compound  space group  system  functional  remark  result
ordered Ta0.75Nb0.25  Fm-3m, No. 225  neutral niobium-on-tantalum antisite defect (next to 4 Nb and 4 Ta), 32-atom cell, Nb-rich  PBEsol  -  formation enthalpy -0.03 eV
Mo  Im-3m  -  LDA  -  N(E) within ~0.2 eV of EF 0.638 states/eV per atom; ⟨vF⟩ 7.865 10⁵ m/s
intermetallic Li2MgPb  P63/mmc, No. 194  -  PBEsol  -  heat of formation -0.25 eV atom⁻¹
CdTe  -  (10-10) film, about 12 Å thick, with Se for the outermost Te  revTPSS  -  valence band maximum below the vacuum level 5.53 eV
ordered In0.5Ga0.5S  P63mc, No. 186  two-dimensional crystal, 3 layers  optB88-vdW  doubtful  EA 5.16 eV
rock-salt RbBr(110) surface  Fm-3m, No. 225  14.5 Å film  PBE  doubtful: it includes the strain energy of another functional's geometry  surface formation energy 0.19 J/m^2
fcc Ag  -  iron substitutional, 12.5% Fe  PBE  -  cell length a 4.110 Å; average distance from the dopant site to its 12 nearest neighbors 2.907 Å; lattice volume change on a per-atom basis -2.658 %
LiNiSSe(11-20) surface  P3m1, No. 156  6.9 Å film  PBE  doubtful: it includes the strain energy of another functional's geometry  surface formation energy 0.54 J/m^2
GeSi2  P-3m1, No. 164  gallium-for-silicon substitution (next to 1 Ge and 3 Si), under -1.2% of biaxial strain in the (0001) plane ({111} on the underlying cubic axes), 1 in 36  PBEsol  -  substitutional energy 0.29 eV
pyrite-type PdSe2(010) surface  -  9.4 Å film  LDA  doubtful: it includes the strain energy of another functional's geometry  surface formation energy 0.60 J/m^2
TaWMo  Cmmm  -  PBEsol  -  heat of formation -0.11 eV atom⁻¹
Al6P3SbAs2  Pm  -  PBE+D3(BJ)  doubtful: it includes the strain energy of another functional's geometry  enthalpy of mixing ΔH_mix from the Pm end members Al2PAs and Al2PSb 11.68 meV per atom